Calculated properties

Compound & Space group & System & Theory & Strong-absorption onset (α = 10 μm⁻¹) [eV] & Reflectance (589 nm) [%] & Index of refraction at 589 nm & k (589 nm) & Index of refraction at 193 nm & k (193 nm) & lab value \\
\hline
SeO₂ & #26 & - & HSE06+D3 & 5.686 & 9.831 & 1.914 & 0.000 & 2.406 & 0.896 & SeO2 (P42/mbc): refractive index = 1.76 (at 589 nm) \\
Lu2O3 & Cmcm & -1% biaxial strain in the (010) plane & PBEsol & 3.748 & 16.09 & 2.340 & 0.000 & 2.763 & 0.829 & unstrained Lu2O3 (Ia-3): refractive index = 1.9349 (at 589 nm) \\
Cu₂C₂N₂SeS & #156 & - & HSE06 & 4.173 & 14.13 & 2.205 & 0.000 & 1.559 & 1.201 & - \\
Pb₂GeO₄ & #139 & lattice parameters set to Ca₂GeO₄ values & MS0 & 2.684 & 23.00 & 2.843 & 0.000 & 2.665 & 1.643 & - \\
Hf2TiS5Se & P3m1 & - & r2SCAN+D3(BJ) & 1.788 & 39.80 & 4.025 & 1.221 & 2.061 & 1.659 & - \\
BaBi2Nb2O9 & I4/mmm & - & r2SCAN+D3(BJ) & 3.550 & 19.62 & 2.590 & 0.000 & 1.826 & 1.669 & - \\
AuAlSnSe4 & C2 & I-4 order & HSE06 & 2.004 & 34.84 & 3.741 & 0.699 & 2.336 & 1.986 & - \\
PbMg₂Cl₆ & #162 & shear strain of +1.12% between the [11̄00] and [112̄0] directions & HSE12s & 5.331 & 9.282 & 1.876 & 0.000 & 2.504 & 0.858 & - \\
LuScCu₂O₂Se₂ & #99 & -4.5% [110] uniaxial strain, lateral dimensions fixed & HSE06 & 3.163 & 23.98 & 2.920 & 0.000 & 2.810 & 1.362 & - \\
CaHF & P-43m & - & DSH & 6.596 & 4.987 & 1.575 & 0.000 & 1.961 & 0.005 & - \\
Ba₃ZnSe₄ & #167 & uniaxial [0001] strain of +0.8% & PBEsol & 2.857 & 23.90 & 2.912 & 0.058 & 1.553 & 2.142 & - \\
Kr & #194 & - & LDA & 7.587 & 5.262 & 1.595 & 0.000 & 1.810 & 0.000 & Kr (solid, Fm-3m): refractive index = 1.346 (at 546.1 nm, solid at the triple point) \\
Cu₂SO₃ & #14 & biaxially strained by +1.6% in the (010) plane, cell otherwise fixed & r2SCAN & 2.567 & 20.32 & 2.635 & 0.120 & 1.802 & 0.771 & - \\
Rb₂TlPO₄ & #44 & lattice parameters set to K₂TlPO₄ values & RS-DDH & 6.614 & 7.071 & 1.724 & 0.000 & 2.202 & 0.024 & - \\
CsKTeF₆ & #149 & shear strain of +2.4% between the [0001] and [112̄0] directions & HSE06 & 5.546 & 3.569 & 1.466 & 0.000 & 1.015 & 1.247 & - \\
SrSbAsO₆ & #149 & shear strain of +3% between the [11̄00] and [0001] directions & r2SCAN & 4.904 & 9.092 & 1.863 & 0.000 & 1.861 & 0.539 & - \\
CaSiF6 & R-3 & -1% uniaxial strain along [0001] & PBE0 & 11.41 & 2.117 & 1.341 & 0.000 & 1.380 & 0.000 & - \\
PdTeO₃ & #11 & -1% equibiaxial strain in (001) & r2SCAN+rVV10 & 2.033 & 25.69 & 2.928 & 0.574 & 1.957 & 1.389 & - \\
WTeO₆ & #147 & - & SCAN & 2.872 & 21.74 & 2.747 & 0.002 & 1.254 & 0.941 & - \\
Ge₂Bi₂S₅ & #164 & - & r2SCANh & 1.812 & 49.03 & 5.504 & 0.945 & 0.792 & 2.065 & - \\
Ge2SiN4 & I-42d & -2% uniaxial strain along [001] & r2SCAN & 5.042 & 15.07 & 2.269 & 0.000 & 2.796 & 0.762 & - \\
CoCrH₆ & #148 & - & HSE03 & 1.558 & 37.10 & 3.696 & 1.205 & 2.015 & 1.546 & - \\
GaNbF₈ & #38 & lattice parameters set to InNbF₈ values & DD-RSH-CAM & 9.893 & 3.646 & 1.472 & 0.000 & 1.543 & 0.000 & - \\
Cd2Bi2O7 & C2/m & - & rMS-RPBEl & 1.530 & 26.51 & 2.437 & 1.204 & 1.778 & 0.833 & - \\
BaPb2Te3 & P-3m1 & - & r2SCAN & 2.156 & 43.86 & 4.899 & 0.324 & 1.106 & 1.133 & - \\
BaCaAl₄O₈ & #6 & - & r2SCAN & 5.759 & 8.391 & 1.816 & 0.000 & 2.114 & 0.283 & - \\
CaBi₂ZrO₆ & #146 & - & GW (G₀W₀@HSE06) & 4.678 & 14.85 & 2.254 & 0.000 & 2.961 & 1.528 & - \\
SnSeO5 & C2/c & at 6 GPa & DSH & 6.868 & 7.170 & 1.731 & 0.000 & 2.025 & 0.106 & - \\
ZnInAsSe & #160 & biaxially strained by +4.5% in the (0001) plane, cell otherwise fixed & r2SCAN & 1.863 & 30.52 & 3.367 & 0.561 & 1.664 & 2.041 & - \\
Th₄N₂Sb₂SO & #21 & lattice parameters set to Th₄N₂Bi₂SO values & r2SCAN & 1.238 & 38.35 & 3.918 & 1.111 & 1.599 & 1.747 & - \\
SrAsH & R3m & -0.75% biaxial strain in the (0001) plane & B1WC & 2.641 & 22.24 & 2.785 & 0.000 & 2.368 & 1.442 & - \\
H₈TiN₂F₆ & #164 & - & DD-r2SCANH & 10.40 & 3.202 & 1.436 & 0.000 & 1.502 & 0.000 & - \\